Simulation summary

orthorhombic (Pca2_1) Hf₀.₅Zr₀.₅O₂(001) ferroelectric capacitor with B-terminated ZrB₂(0001) electrodes at zero bias, 8 cation planes thick, ordered alloy, AlB2-type ZrB2 strained to fit the film, abrupt single-domain model, polarization counted from cubic fluorite, at the interface that the polarization points toward
functional: r²SCAN+rVV10
remark: not checked against measurements; the film reconstructed here
areal density of contacts from the film's Zr to the electrode's Zr: 2.5 per nm²
shortest length of contacts from the film's Zr to the electrode's Zr: 3.79 Å
mean length of contacts from the film's Zr to the electrode's Zr: 3.96 Å